Simulation summary

Within r²SCAN, monoclinic SrPbCN2Cl2 [Cm] is found to have an electron density of states mass of 1.3 m_e, an effective density of conduction states at 300 K of 3.9e+19 per cm³, a distance to the next conduction band of 0.85 eV, a hole mass of 1.3 m_e, a hole density of states mass of 2.6 m_e and an effective density of valence states at 300 K of 1.1e+20 per cm³.